First-principles data

Task: estimate the r²SCAN+rVV10 result for one NH3 molecule in amorphous SiOC (9 at.% C, no H, modeled as Si$_{42}$C$_{10}$O$_{64}$) (guest stationary in the most stable position of one cell, its centre 2.42 Å from the nearest atom of the empty glass, nearest guest–host pair N–Si at 2.03 Å) (remark: the glass is a bond-switching model; for the intact gas, which may also react with the glass).
Answer: harmonic wavenumber ν̃ of the highest-frequency guest mode in a rigid glass matrix 3550 cm-1, 2nd highest harmonic normal-mode frequency of the gas species with the glass network fixed 3540 cm-1, harmonic wavenumber ν̃ of the 3rd highest guest mode in a rigid glass matrix 3430 cm-1, harmonic vibrational frequency of the guest's 4th highest mode with the glass atoms frozen 1630 cm-1, harmonic vibrational frequency of the guest's 5th highest mode with the glass atoms frozen 1610 cm-1 and harmonic vibrational frequency of the guest's 6th highest mode with the glass atoms frozen 1310 cm-1

Q: What does r²SCAN+rVV10 give for one NH3 molecule in phosphosilicate glass with one P to eight Si (modelled as Si32P4O74) (at one cell's lowest site, centred 2.25 Å from the nearest atom of the undisturbed glass, closest contact N to Si 1.98 Å, at rest) (remark: the glass is a bond-switching model)?
A: The harmonic vibrational frequency of the guest's 7th highest mode with the glass atoms frozen is 800 cm-1, the harmonic vibrational frequency of the guest's 8th highest mode with the glass atoms frozen is 760 cm-1, the harmonic vibrational frequency of the guest's 9th highest mode with the glass atoms frozen is 410 cm-1, the harmonic vibrational frequency of the guest's 10th highest mode with the glass atoms frozen is 340 cm-1, the harmonic vibrational frequency of the guest's 11th highest mode with the glass atoms frozen is 260 cm-1 and the harmonic vibrational frequency of the guest's 12th highest mode with the glass atoms frozen is 240 cm-1.

Q: What does r²SCAN+rVV10 give for one triplet O2 molecule in hydrogenated amorphous silicon carbonitride (SiCN:H) with 21% H (modelled as Si46N32C26H28) (at one cell's bottleneck, in a ring of 9 Si, 4 C and 5 N atoms, centred 1.37 Å from the nearest atom of the undisturbed glass, closest contact O to H 1.74 Å, at the transition state) (remark: the glass is a bond-switching model; the search can miss sites where the gas takes an electron or reacts; for the intact gas, which may also react with the glass; another electronic state may be lower)?
A: The harmonic wavenumber ν̃ of the highest-frequency guest mode in a rigid glass matrix is 1430 cm-1, the 2nd highest harmonic normal-mode frequency of the gas species with the glass network fixed is 330 cm-1, the harmonic wavenumber ν̃ of the 3rd highest guest mode in a rigid glass matrix is 290 cm-1, the harmonic vibrational frequency of the guest's 4th highest mode with the glass atoms frozen is 210 cm-1 and the harmonic vibrational frequency of the guest's 5th highest mode with the glass atoms frozen is 180 cm-1.

Task: estimate the r²SCAN+rVV10 result for one Kr atom in amorphous phase of HfSiO$_{4}$ (transition state at the bottleneck of one cell, in a ring of 3 Hf, 4 Si and 7 O atoms, centered 1.94 Å from the nearest atom of the unperturbed glass, shortest contact Kr–O 2.53 Å) (remark: a learned potential made the glass; bonds of the glass change).
Answer: harmonic wavenumber ν̃ of the highest-frequency guest mode in a rigid glass matrix 220 cm-1 and 2nd highest harmonic normal-mode frequency of the gas species with the glass network fixed 110 cm-1

Task: estimate the r²SCAN+rVV10 result for one Ne atom in hydrogenated amorphous SiCN with 39 atomic percent hydrogen (simulated as Si$_{36}$N$_{22}$C$_{28}$H$_{54}$) (guest stationary in the most stable position of one cell, its centre 2.67 Å from the nearest atom of the empty glass, nearest guest–host pair Ne–H at 2.67 Å) (remark: the glass is a bond-switching model).
Answer: harmonic wavenumber ν̃ of the highest-frequency guest mode in a rigid glass matrix 40 cm-1, 2nd highest harmonic normal-mode frequency of the gas species with the glass network fixed 30 cm-1 and harmonic wavenumber ν̃ of the 3rd highest guest mode in a rigid glass matrix 30 cm-1

Q: What does r²SCAN+rVV10 give for one H2O molecule in OSG (SiCOH) with two methyl groups per three Si atoms (modeled as Si$_{27}$C$_{18}$O$_{45}$H$_{54}$) (guest stationary in the most stable position of one cell, its centre 2.92 Å from the nearest atom of the empty glass, nearest guest–host pair H–O at 2.07 Å) (remark: the glass is a bond-switching model)?
A: The harmonic vibrational frequency of the guest's 7th highest mode with the glass atoms frozen is 130 cm-1, the harmonic vibrational frequency of the guest's 8th highest mode with the glass atoms frozen is 130 cm-1 and the harmonic vibrational frequency of the guest's 9th highest mode with the glass atoms frozen is 80 cm-1.

Q: What does r²SCAN+rVV10 give for one Kr atom in hydrogenated amorphous silicon carbide (SiC:H) with 42% H (modelled as Si40C44H60) (at one cell's bottleneck, centred 1.42 Å from the nearest atom of the undisturbed glass, closest contact Kr to H 2.28 Å, at the transition state) (remark: the glass is a bond-switching model)?
A: The harmonic wavenumber ν̃ of the highest-frequency guest mode in a rigid glass matrix is 200 cm-1 and the 2nd highest harmonic normal-mode frequency of the gas species with the glass network fixed is 150 cm-1.

Q: What does r²SCAN+rVV10 give for one CH4 molecule in Si$_{40}$O$_{40}$N$_{18}$C$_{10}$H$_{14}$ model of amorphous SiOCN with 11 at.% hydrogen (bottleneck in one amorphous cell, ringed by 9 Si, 6 N and 3 O atoms, centred 1.74 Å from the closest atom of the unperturbed matrix, shortest contact d(H–H) = 1.84 Å, at the TS) (remark: the glass is a bond-switching model)?
A: The harmonic vibrational frequency of the guest's 7th highest mode with the glass atoms frozen is 1360 cm-1, the harmonic vibrational frequency of the guest's 8th highest mode with the glass atoms frozen is 1330 cm-1, the harmonic vibrational frequency of the guest's 9th highest mode with the glass atoms frozen is 1320 cm-1, the harmonic vibrational frequency of the guest's 10th highest mode with the glass atoms frozen is 570 cm-1, the harmonic vibrational frequency of the guest's 11th highest mode with the glass atoms frozen is 410 cm-1 and the harmonic vibrational frequency of the guest's 12th highest mode with the glass atoms frozen is 380 cm-1.